Computed values

Within BLYP, Ca4Al6WO16 (I-43m) is found to have a formation energy per atom of -3.20 eV/atom.
UO₂ (Fm3̄m, cubic) was studied in BEEF-vdW, where its formation energy per atom equals -3.36 eV/atom. In the lab, it shows a formation enthalpy of -1085 kJ/mol (uraninite, 298.15 K, combustion calorimetry).
Within HSE06+D3, C15 HfZn2 (Fd-3m) is found to have a formation energy per atom of -0.28 eV/atom.
Within revTPSS, hexagonal perovskite Ba₅Nb₄O₁₅ is found to have a formation energy per atom of -2.97 eV/atom.
wurtzite CdS was studied in HSE06, where its formation energy per atom equals -0.78 eV/atom. In experiments on it, the formation enthalpy is -34.5 kcal/mol, or -0.748 eV/atom (α, wurtzite, 298 K).
LiSrAl3N4 (P-1) was studied in revPBE+D3, where its formation energy per atom equals -1.23 eV/atom.
gamma-Sn₃N₄ was studied in rVV10, where its formation energy per atom equals 0.18 eV/atom.
cubic KMnF₃ was studied in PBE+D3, where its formation energy per atom equals -2.60 eV/atom.